r²SCAN gives a neutral vacancy on the Tl sublattice in ThTl₂F₆ (P6̄2m) (27-atom supercell, referenced to the pure elements) a formation energy of 3.6 eV.